Sn<sub>3</sub>Cu<sub>2</sub>Ag<sub>10</sub>Sb (Pm) by MACE-MPA-0 (machine-learned potential) -> G<sub>VRH</sub> 15.92 GPa, Young's modulus E in the Hill approximation 44.36 GPa, isotropic Poisson ratio (VRH) 0.393, speed of sound (longitudinal, polycrystalline) 3.111 km/s, v<sub>t</sub> (polycrystal) 1.308 km/s, θ<sub>D</sub> from elastic constants 165.7 K
HgMgSe2 (P3m1) by PET-OMat-S (machine-learned potential) -> G<sub>VRH</sub> 15.00 GPa, Young's modulus E in the Hill approximation 40.34 GPa, elastic constant C<sub>11</sub> 64.98 GPa, elastic constant C<sub>12</sub> 36.94 GPa, elastic constant C<sub>13</sub> 28.87 GPa, elastic constant C<sub>33</sub> 70.76 GPa
ZnCdS<sub>2</sub> (P3m1) by PBEsol -> G<sub>VRH</sub> 23.33 GPa, Young's modulus E in the Hill approximation 62.74 GPa, elastic constant C<sub>11</sub> 95.59 GPa, elastic constant C<sub>12</sub> 51.74 GPa, elastic constant C<sub>13</sub> 46.96 GPa
GeSe<sub>2</sub> (germanium(IV) selenide) (I-42d) by PBE -> G<sub>VRH</sub> 10.34 GPa, Young's modulus E in the Hill approximation 25.23 GPa, elastic constant C<sub>11</sub> 28.46 GPa, elastic constant C<sub>12</sub> -0.55 GPa, elastic constant C<sub>13</sub> 14.78 GPa; vs measured: GeSe2 (amorphous): shear modulus = 10 GPa, Young's modulus = 27.5 GPa